Computed values

formula & space group & theory & remark & ΔH_mix relative to CsRbGeBr₄ (I4mm) and CsRbGeCl₄ (I4mm) [meV/atom] \\
\hline
CsRbGeBr3Cl & I4mm & DFT (r2SCAN) & doubtful: the cell and its end members may not have kept one structure & 14.65 \\